Q: What does r²SCAN+U give for MnTiO3 (R3c)?
A: The Bader volume averaged over Mn sites is 9.9 Å^3, the Bader volume averaged over Ti sites is 7.0 Å^3 and the Bader volume averaged over O sites is 12.3 Å^3.

Task: estimate the DFT (r2SCAN) result for Ra2GeF8 (C2/m).
Answer: Bader volume averaged over Ra sites 27.9 Å^3, Bader volume averaged over Ge sites 5.4 Å^3 and Bader volume averaged over F sites 14.8 Å^3

Q: What does DFT (r2SCAN) give for Sr2MgRuO6 (#148)?
A: The Bader volume averaged over Sr sites is 15.7 Å^3, the Bader volume averaged over Mg sites is 4.3 Å^3, the Bader volume averaged over Ru sites is 8.9 Å^3 and the Bader volume averaged over O sites is 12.7 Å^3.

Q: What does DFT (r2SCAN) give for YRuCuSi2 (#119)?
A: The Bader volume averaged over Y sites is 14.7 Å^3, the Bader volume averaged over Ru sites is 19.8 Å^3, the Bader volume averaged over Cu sites is 13.4 Å^3 and the Bader volume averaged over Si sites is 15.9 Å^3.